Cr2NiS4 in No. 12, at a temperature of 300 K by r2SCAN meta-GGA → median free path (heat carriers) 33 nm, median speed (heat carriers) 3.3 km/s, median lifetime (heat carriers) 9.4 ps
chalcopyrite BeSnAs2 in I-42d, electrons by r2SCAN+SOC (remark: The undoped crystal's own electrons and holes change the coefficient by 10 μV/K or more up to 10¹⁸ per cm³ at 900 K, and the second set's often at heavier doping and lower temperature too. Those values hang on the gap, and on giving electrons and holes the same relaxation time. r2SCAN usually makes a gap too narrow. HSE06 gives these bands a gap of 1.22 eV) → highest power factor over relaxation time (with a coefficient of at least 100 microvolt per K, 300 K) 6.7 ×10¹⁰ W/(m K² s), highest power factor over relaxation time (with a coefficient of at least 100 microvolt per K, 600 K) 51 ×10¹⁰ W/(m K² s)